DFT results

formula  space group  case  method  remark  Hf-177 isotropic HFCC [MHz]  ¹⁷⁷Hf dipolar HFC A_dip (A∥ = A_iso + 2A_dip) [MHz]
o-hafnium oxide  Pca21  Ti(Hf)-Zr(Hf) complex, charge -2, spin 1, about C1 symmetry, nucleus: Hf with 7 O at 2.06 to 2.23 Å, 3.38 Å from the atom with the most spin  DD-PBE0 on HSE06 geometries  hardly checked against measurements for such a metal; the electron may be partly the host's own; the isotropic part lacks core polarization  3.65  -0.13